Calculated properties

formula	space group	method	ΔH_f [eV per atom]
La2SbSe	R-3m	r²SCAN+rVV10	-1.90
CaMg3Ga2	Immm	r²SCAN	-0.28
V6BC3	P21/m	r²SCAN	-0.61
Bi3ScCr2O12	C2/c	r²SCAN	-1.95
Pd8CuBi2	C2/m	r²SCAN	-0.18
C6H6AsBrO3	P21/c	r²SCAN+rVV10	-0.36
Sc2IrPd	P4/mmm	r²SCAN	-1.02
Ba2Ca3Au4	P21/c	r²SCAN	-0.78
Na2ZnTiO4	I-4	r²SCAN	-2.38
Nb8V2W	C2/m	r²SCAN	0.02
NaMg(CO3)2	R-3	r²SCAN	-1.81
LaHfPt	P4/nmm	r²SCAN	-0.93